{"compound": "surface reaction HCOOH_ads → COOH_ads + H_ads on Mo(321) with 2.7 × 10¹⁴ cm⁻² of preadsorbed CH2CHCH2", "system": "1.11 nm² cell", "method": "harmonic transition-state theory on r2SCAN+rVV10//rev-vdW-DF2", "remark": "the same calculation in rev-vdW-DF2 missed its lab check on clean surfaces' barriers; the barrier may be too high, as the path starts above the reactants' lowest state", "log10 of the forward rate coefficient in s⁻¹ at 200 °C": 7.2, "log10 of the forward rate coefficient in s⁻¹ at 300 °C": 8.2, "log10 of the forward rate coefficient in s⁻¹ at 400 °C": 9.0, "log10 of the reverse rate constant in s⁻¹ at 300 °C, per site at unit coverages": 2.4}
{"compound": "step in which adsorbed CH3C and adsorbed O react to give adsorbed CH2C and adsorbed OH on Rh(100)", "method": "harmonic transition-state theory on RPBE//rev-vdW-DF2", "log10(kf/s⁻¹) at 200 °C, per site at unit coverages": -1.7, "log10(kf/s⁻¹) at 300 °C, per site at unit coverages": 0.6, "log10(kf/s⁻¹) at 400 °C, per site at unit coverages": 2.3, "log10 of the reverse rate constant in s⁻¹ at 300 °C, per site at unit coverages": 2.7}